Simulation summary

Crystal & Symmetry & Functional & Result \\
\hline
YLuTa$_{2}$O$_{8}$ & P2 & PBE & density 8.364 g/cm³; mean distance to the nearest neighbour 1.986 Å; lattice constant a 5.100 Å; lattice constant c 5.283 Å; β of the conventional cell 95.64 °; mean distance from Lu to its 8 nearest neighbours 2.382 Å \\
AlInB$_{3}$N$_{5}$ & Cm & PBEsol & density 4.946 g/cm³; mean distance to the nearest neighbour 1.664 Å; lattice constant a 14.60 Å; lattice constant b 2.801 Å; lattice constant c 4.176 Å; β of the conventional cell 106.2 ° \\
CuAgTl$_{2}$Sn$_{4}$P$_{8}$ & C2 & PBEsol & density 5.588 g/cm³; mean distance to the nearest neighbour 2.428 Å; lattice constant a 8.204 Å; lattice constant b 11.49 Å; lattice constant c 8.213 Å; β of the conventional cell 90.01 ° \\
ordered Ge$_{1.5}$Sn$_{1.5}$N$_{4}$ & P$\bar{6}$ & PBEsol & density 5.726 g/cm³; mean distance to the nearest neighbour 1.898 Å; lattice constant a 8.414 Å; lattice constant c 3.245 Å; mean distance from Sn to its 4 nearest neighbours 2.028 Å \\
Rb4PdPtC4 & C2/m & PBE & density 4.211 g/cm³; mean distance to the nearest neighbour 2.188 Å; lattice constant a 14.16 Å; lattice constant b 5.470 Å; lattice constant c 9.474 Å; β of the conventional cell 132.0 ° \\
MoRu3Si4 & P-6m2 & PBEsol & density 7.909 g/cm³; mean distance to the nearest neighbour 2.457 Å; lattice constant a 5.901 Å; lattice constant c 3.562 Å; mean distance from Ru to its 6 nearest neighbours 2.454 Å; mean distance from Mo to its 6 nearest neighbours 2.497 Å \\
In$_{8}$As$_{3}$PSb$_{4}$ & P3m1 & PBEsol & density 5.562 g/cm³; mean distance to the nearest neighbour 2.662 Å; lattice constant a 8.859 Å; lattice constant c 7.297 Å; mean distance from As to its 4 nearest neighbours 2.681 Å; mean distance from P to its 4 nearest neighbours 2.606 Å \\
RbTlGa2Se2Te2 & F222 & PBEsol & density 6.076 g/cm³; mean distance to the nearest neighbour 2.730 Å; mean distance from Tl to its 10 nearest neighbours 3.493 Å; mean distance from Rb to its 10 nearest neighbours 3.493 Å \\